DFT results

Task: estimate the DFT-r2SCAN result for a random solid solution of Pt1−xRhx (x = 0.25) in Fm-3m.
Answer: average volume per atom 14.9 Å³ per atom

Q: What does r2SCAN with HSE06 band edges give for Cl on O's site in Mg2Ge3O8 in C2/m (site 4i at 0.39 0 0.6, in the growth that favours it most) (remark: further charges may be stable)?
A: The defect formation energy with EF halfway between the VBM and CBM is 1.31 eV.